Computed values

When rhombohedral Sc3Ag3VSe8 (space group No. 166) is calculated with HISS (remark: doubtful), the volume is 22.8 Å³ per atom.
We ran HSE06 on Ba2Sr2Se3Te (space group I4/mmm) (at 8 GPa) and found that its volume is 30.7 Å³ per atom.